Computed values

Within MACE-MPA-0 (machine-learned potential), ordered NiSi₀.₂₅Ge₀.₇₅ (Pm) (-1.6% biaxial strain parallel to (100)) is found to have a strain-induced change in total energy of 3.318 meV per atom and an average in-plane stress (σ_xx + σ_yy)/2 (tensile > 0) of -2.525 GPa. Nb4CN3 (P-3m1) was studied in LAK, where its density of states within about 0.2 eV of the Fermi energy equals 0.339 states/eV per atom.